Task: estimate the r2SCAN result for YIr<sub>2</sub> [P6<sub>3</sub>/mmc, no. 194].
Answer: net moment 0.00 μB per atom